Q: What does rev-vdW-DF2 give for CH3 adsorbed on Rh(111) precovered with 4.0 CH per nm² (1.01 nm² cell)?
A: The shortest bond from adsorbate C to surface Rh is 2.09 Å and the C-H bond length within the adsorbate is 1.10 Å.

Q: What does ωB97M-V/SMD//B3LYP-D4 give for the hydrolysis in liquid water of the Si–O linkage of a Si(CH3)(OH)2-OSi(OH)3 cluster representing a low-dielectric-constant organosilicate (+3 explicit H2O, pure H2O, associative) (remark: this method missed its lab check; in ωB97M-V/SMD it lies below a neighboring minimum, so is no barrier from that side)?
A: The Gibbs energy of the first transition state relative to the separated reactants (Si-O forms and 2 H transfers, 25 °C) is 101.6 kJ/mol and the Gibbs energy of the second transition state relative to the separated reactants (Si-O breaks and H transfer, 25 °C) is 101.4 kJ/mol.

Q: What does CCSD(T)//ωB97X-D3(BJ) give for the gas-phase reaction H2O + SiH(OSiH3)3 → H2 + Si(OH)(OSiH3)3 (second reactant: a molecular model of a hydride; surface modeled: silica) (remark: not checked against measurements)?
A: The activation enthalpy at 298 K (from separated reactants, singlet path) is 143.5 kJ/mol.

Task: estimate the r²SCAN result for V_O defect in amorphous In-Ga-Zn oxide, In/Ga/Zn = 1/3/6 (154-atom cell, configuration 8, Fermi energy at the conduction band edge, ½O2 reference) (remark: a learned potential made the glass; not checked against measurements).
Answer: lowest formation energy plus long-range migration barrier (charge +2) 3.27 eV